DFT results

r2SCAN predicts that Hf8Tl3PbC4 (R-3m) has a bulk modulus B of 136 GPa.